Calculated properties

## chlorine-modified monoclinic HfO<sub>2</sub>(-111) (formerly bare, O substituted by 2 Cl, 0.8 per nm²), recoil ejection of HfCl from the surface, kick along the outward surface normal applied to HfCl as a unit, bridging ligands included, 5 Hf-O, 1 Hf-Cl and 1 Cl-Hf surface bonds, Hf 1.77 Å beneath the topmost atom, 1.31 nm² supercell, T = 0 K
r2SCAN+rVV10 on r2SCAN geometries results
remark: not checked against measurements
frozen-atom removal energy (to take neutral HfCl far away with every atom frozen): 21.90 eV

## an O vacancy near the interface of amorphous La2O3 on amorphous HfO2, 5.7 Å into the amorphous La2O3 from interface 1, at a site bonded to 4 La
TASK results
remark: one site in one model; a metastable level in HSE06; the glass itself may hold the carrier; the defect moves or rebonds away from this site; not converged with the cell's size; a lower structure may be missing; the same calculation in HSE06 missed its lab check
transition level above valence band of amorphous La2O3 (+2/0): 3.87 eV

## a-In-Ga-O (cation ratio In:Ga = 3:1), O atom (bonded to 3 In at 2.08 to 2.16 Å), sample 7, generated by quenching, no defect introduced
HSE06 on r2SCAN geometries results
remark: such values missed their lab check; a learned potential made the glass
quadrupole coupling C_Q of ¹⁷O: 4.90 MHz

## GaAlSb2 (space group P-4m2), Zn on Al's site, an ordered alloy, in the growth that favours it most, with chemical potentials relative to the elements of 0 eV for Zn and -0.37 eV for Al
r2SCAN+rVV10 with HSE06 band edges + a hydrogenic model with r2SCAN's band mass results
remark: not checked against measurements
formation energy with Fermi level at valence band top (charge 0): 0.52 eV

## alpha-quartz O<sub>2</sub>Si (space group P3<sub>2</sub>21, trigonal), C<sub>Si</sub>–Zr<sub>Si</sub> complex, charge -1, spin 1/2, about C1 symmetry, nucleus: C with 3 O at 1.31 to 1.38 Å, part of the defect and with the most spin
r2SCAN on HSE06 geometries results
remark: a lower, rearranged state exists
net spin on the atom (in its Voronoi cell): 0.650 electrons

## bulk LaCl3 (space group P63/m), etch reaction LaCl3(s) + 2 N2H4(g) → LaCl3(N2H4)2(g)
r2SCAN+rVV10 results
overall reaction energy per atom removed: 0.87 eV

## an As vacancy near the interface of Al2O3 on In-terminated InAs(001), 5.1 Å into the InAs from interface 1, the upper cation-terminated (001) face of InAs against Al2O3, at a site bonded to 4 In
HSE06 results
remark: one site in one model; the defect moves or rebonds away from this site; this method missed its lab check
effective correlation energy U (charge -2): -0.06 eV

## As<sub>2</sub>Se<sub>3</sub> in non-crystalline form, one N2 molecule
r2SCAN on r2SCAN+rVV10 geometries results
remark: not checked against measurements; a learned potential made the glass; in some cells one of the path's saddles is unconfirmed, so the barrier may be too low, or a lower path may be missing, or the top is approximate, as no saddle converged, or what the saddle joins is unconfirmed, or the barrier is only a lower bound for its path
barrier to permeation (highest point of the easiest path through the glass, relative to the free gas, median over 5 cells): 1.21 eV
barrier to diffusion (highest point of the easiest path through the glass, relative to the lowest site, median over 5 cells): 1.02 eV

## Hf (space group P63/mmc), Cr migration by the interstitial mechanism
RPBE on r2SCAN geometries results
remark: not checked against measurements; activation energies built on it missed their lab check
migration barrier (along [001]): 0.06 eV
migration barrier (in all three dimensions): 0.34 eV

## adsorbed Zn cluster of size n = 5 on Mo(110), lowest total energy among the structures sampled, no cluster-surface reaction
RPBE results
remark: the same calculation in r2SCAN+rVV10 missed its lab check
binding energy per atom against isolated adatoms (positive if bound): 0.12 eV
energy to detach one atom as an isolated adatom: 0.19 eV
energy per atom relative to the bulk metal: -0.51 eV
binding energy per atom against free atoms (positive if bound): 1.26 eV
energy to split into adsorbed clusters of 3 and 2 atoms: 0.27 eV

## cubic AsGa, Ta<sub>Ga</sub>, charge 0, spin 1, about Td symmetry, nucleus: Ga with 4 As at 2.45 Å, 8.03 Å from the atom with the most spin, mean of 12 alike
r2SCAN on HSE06 geometries results
net spin on the atom (in its Voronoi cell): 0.002 electrons

## hexafluoroacetylacetone (enol) adsorbed on Si(100)-(2×1), with one F on each dimer atom, non-dissociative adsorption, θ = 0.85 nm⁻²
HSE06-D3//r2SCAN+rVV10 results
remark: not checked against measurements; at best metastable, as a reacted form is lower in r2SCAN+rVV10
adsorption energy (negative if bound): -0.39 eV

## B<sub>2</sub>Hf (space group P6/mmm, hexagonal), Ir<sub>B</sub>
optB86b-vdW on r2SCAN geometries results
remark: not checked against measurements; may not be converged with the cell's size
solution energy (against bulk Ir and bulk B): 4.89 eV

## Au (space group Fm-3m, cubic), solute Ag atoms
r²SCAN results
remark: this method missed its lab check on differences between solutes
equilibrium activation energy of diffusion by vacancies, from its most stable site: 0.98 eV

## Ru (space group P6<sub>3</sub>/mmc, hexagonal), (0001) cleavage through a layer of substitutional Ta on Ru sites, 1 Ta per primitive in-plane unit cell (planar density 15.79 × 10¹⁴ cm⁻²), electrically neutral cell, fracture plane between layers originally 2.13 Å apart
PBEsol on rescaled r2SCAN geometries results
remark: the same calculation in r2SCAN missed its lab check; may be of another magnetic state
change in the relaxed work of separation per Ta atom (its segregation energy from the crystal to the new surface, negative if it embrittles): -0.01 eV
relative change in the relaxed work of separation (from the pure crystal's): -0.5 %

## zinc blende Zn0.67Mg0.33O with Zr on 2.08% of the cation sites and compensating vacancies on 2.08% of the cation sites, stress-free, one quasi-random Zn30Mg16ZrO48 cell
HSE06 on r2SCAN+rVV10 geometries results
remark: this method missed its lab check
computed band gap (counting any defect levels): 2.82 eV